At the r2SCAN+U level, Ti4O7 (space group P1) shows a bulk modulus B of 187 GPa.
According to r2SCAN+rVV10, CrGeSe3 (space group R-3) has an average spin moment per Cr atom including induced moments of 3 μB.
According to r2SCAN meta-GGA, Ti2NbSnN (space group Cmcm) has a plasma frequency ωp of 3.37 eV, an RMS Fermi velocity of 3.41 ×10⁵ m/s, a product of resistivity and mean free path of 16.0 ×10⁻¹⁶ Ω m², a minimum plasma frequency of 2.93 eV, a Drude plasma energy (maximum over directions) of 3.63 eV and a ρλ product along the best axis of 14.3 ×10⁻¹⁶ Ω m².
At the r2SCAN meta-GGA level, LaMg2Si2 (space group I4/mmm) shows a ratio of absorption cross-section to particle volume for a small sphere suspended in water at wavelengths of 400 to 700 nm of 15 μm²/μm³ and a ratio of absorption cross-section to particle volume for a small sphere suspended in water at wavelengths of 700 to 1350 nm of 5.9 μm²/μm³.
At the r2SCAN meta-GGA level, LaRhN (space group P42/mmc) shows a ratio of absorption cross-section to particle volume for a small sphere suspended in water at wavelengths of 400 to 700 nm of 23 μm²/μm³ and a ratio of absorption cross-section to particle volume for a small sphere suspended in water at wavelengths of 700 to 1350 nm of 5.7 μm²/μm³.
According to r2SCAN meta-GGA, Ba2Al7Ge (space group P-4m2) has an unscreened plasma energy of the conduction electrons of 4.33 eV, a lowest principal unscreened plasma frequency of 1.52 eV, a lowest plasmon excitation energy of 12.17 eV, a solar absorptance αs (opaque) of 39 %, a fraction of daylight transmitted by a 10-nm-thick film of 15 % and a spectral width of the indefinite-permittivity range of 0.04 eV.
According to r2SCAN meta-GGA, Ag4Au3Ga (space group Immm) has a nearest-neighbour bond length d(Ag–Au) of 2.79 Å, a nearest-neighbour bond length d(Au–Ga) of 2.79 Å and a nearest-neighbour Ag–Ag distance of 2.82 Å.
At the r2SCAN+U+rVV10 level, NH4Fe(SO4)2 (space group R3) shows an average QTAIM atomic volume of N of 14.2 Å3, an average QTAIM atomic volume of H of 2.5 Å3, an average QTAIM atomic volume of Fe of 7.5 Å3, an average QTAIM atomic volume of S of 3.5 Å3 and an average QTAIM atomic volume of O of 14.8 Å3.
At the r2SCAN meta-GGA level, Mg3PdPt2 (space group P4/mmm) shows a bulk modulus B of 126 GPa.
According to r2SCAN meta-GGA, SrCa3Pd (space group Pm) has a bulk resistivity times mean free path along the axis where the product is largest of 34.2 ×10⁻¹⁶ Ω m².
At the r2SCAN meta-GGA level, WFeP (space group P21/m) shows an average QTAIM charge of W of 0.91 e, an average QTAIM charge of Fe of 0.08 e and an average QTAIM charge of P of -0.99 e.
At the r2SCAN meta-GGA level, V5Ru6As (space group Immm) shows a shear modulus of elasticity of 109 GPa, a Young's modulus of 286 GPa, a Poisson ratio (ν) of 0.31, a mass density of 9.63 g/cc, an inverse volume compressibility of 254 GPa and an AU of 0.36.
At the r2SCAN meta-GGA level, Ti2Pd2Cu3 (space group C2/m) shows a reflection dip wavelength λ_dip of 580 nm and a reflectivity at the dip of 50 %.
According to r2SCAN meta-GGA, Rh2ZrSn (space group I4/mmm) has a shear modulus of elasticity of 67.5 GPa, a Young's modulus of 181 GPa, a Poisson ratio (ν) of 0.34, a mass density of 10.2 g/cc, an inverse volume compressibility of 188 GPa and an AU of 0.72.
At the HSE06 hybrid DFT level, GdYS2F2 (space group P4mm) shows a calculated Eg of 2.25 eV.
At the r2SCAN meta-GGA level, MnFe (space group P4/nmm) shows an average QTAIM charge of Mn of 0.10 e and an average QTAIM charge of Fe of -0.10 e.
According to r2SCAN meta-GGA, Y5Rh2Sn (space group I4/mcm) has an imaginary dielectric function ε2 (interband only) at 0.5 eV of 62, an imaginary dielectric function ε2 (interband only) at 0.75 eV of 43, an imaginary dielectric function ε2 (interband only) at 1 eV of 29, an imaginary dielectric function ε2 (interband only) at 1.25 eV of 23, an imaginary dielectric function ε2 (interband only) at 1.5 eV of 20 and an imaginary dielectric function ε2 (interband only) at 2 eV of 17.
At the r2SCAN meta-GGA level, KTlSc2S4 (space group P-6m2) shows a nearest-neighbour bond length d(Sc–S) of 2.61 Å, a nearest-neighbour bond length d(K–S) of 3.14 Å and a nearest-neighbour bond length d(Tl–S) of 3.20 Å.
According to HSE06 hybrid DFT, (NH4)2MgF4 (space group P2_1/c) has a calculated Eg of 8.63 eV.
According to r2SCAN meta-GGA, Ti2Au2Ga (space group Cmmm) (remark: elastically unstable) has a second-order elastic constant C11 of 192 GPa, a second-order elastic constant C12 of 115 GPa, a second-order elastic constant C13 of 78.1 GPa, a second-order elastic constant C22 of 214 GPa, a second-order elastic constant C23 of 94.3 GPa and a second-order elastic constant C33 of 193 GPa.
At the r2SCAN meta-GGA level, Nd3TaO7 (space group Cmcm) shows a bulk modulus B of 162 GPa.
According to r2SCAN+U, Pb2TiVO6 (space group I4mm) has a maximum sphere-projected spin moment of 0.71 μB.
According to r2SCAN shifted to the HSE06 gap, RbNaPtS2 (space group Cmc2_1) has a calculated E_onset − Eg of 0.71 eV, a photon energy hν at the 10 per micron onset of direct absorption of 3.17 eV, a direct contribution to the absorption coefficient at 589 nm of 0.00 per μm and a maximum theoretical PV efficiency for a 0.5-micrometer-thick absorber (direct absorption only) of 3.4 %.
At the HSE06 hybrid DFT level, Li2OsBr6 (space group P-31m) shows a calculated minimum direct band gap of 1.39 eV.
At the r2SCAN meta-GGA level, K2ZnHfO4 (space group I-4) shows a nearest-neighbour bond length d(Hf–O) of 1.95 Å, a nearest-neighbour bond length d(Zn–O) of 1.97 Å and a nearest-neighbour bond length d(K–O) of 2.67 Å.
According to r2SCAN+U, Rb2AlNp3O12 (space group C2/m) has an average QTAIM atomic volume of Rb of 30.4 Å3, an average QTAIM atomic volume of Al of 3.2 Å3, an average QTAIM atomic volume of Np of 13.8 Å3 and an average QTAIM atomic volume of O of 16.0 Å3.
At the r2SCAN meta-GGA level, Hf3Mn7Fe2 (space group R-3m) shows a total magnetic moment per atom of 0.00 μ_B/atom.
According to r2SCAN meta-GGA, Ag6SiO4(SeO4) (space group I4_1/amd) has a bulk modulus B of 83 GPa.
At the r2SCAN meta-GGA level, La2Pd4Ga3Sn (space group P-4m2) (remark: metallic, and in good metals electrons carry most of the heat) shows a ratio of bulk to shear moduli (K/G) of 5.15, a P-wave velocity VP of 3.97 km s⁻¹, a transverse acoustic velocity of 1.56 km s⁻¹, an average elastic wave velocity vm of 1.77 km s⁻¹, a Debye characteristic temperature of 193 K and a κph,min of 0.53 W m⁻¹ K⁻¹.
According to r2SCAN+rVV10 shifted to the HSE06 gap, Ba2OSe (space group P4/nmm) has a photon energy hν at the 1 per micron onset of direct absorption of 3.24 eV, a calculated E_onset − Eg of 0.21 eV, a photon energy hν at the 10 per micron onset of direct absorption of 3.98 eV, a direct contribution to the absorption coefficient at 589 nm of 0.00 per μm and a maximum theoretical PV efficiency for a 0.5-micrometer-thick absorber (direct absorption only) of 2.4 %.
At the r2SCAN+U level, NiMnO2F2 (space group P2/c) shows an electron density-of-states effective mass of 11 mₑ, an effective conduction band density of states (300 K) of 9.1e+20 per cm³, a spacing of the two lowest conduction bands in the spin channel of the CBM of 0.00 eV, a mh* of 8.6 mₑ, a hole DOS effective mass of 17 mₑ and a NV (300 K) of 1.7e+21 per cm³.
At the r2SCAN meta-GGA level, CaYCuSe2S (space group Cmcm) shows an electron band mass of 0.66 mₑ.